{"compound": "CaWN2 (calcium tungsten nitride)", "space_group": "#194", "method": "r2SCAN", "effective mass of electrons [m0]": 0.46}